First-principles data

crystal & symmetry & case & theory & result \\
\hline
B2 MgAg & Pm-3m & - & GGA-PBE & density of states within about 0.4 eV of the Fermi level 0.286 states/eV per atom \\
(100)-oriented ordered Ba₀.₅Sr₀.₅F₂ surface & No. 129 & thickness t = 4.2 Å & GGA-PBE & ionization potential 6.82 eV \\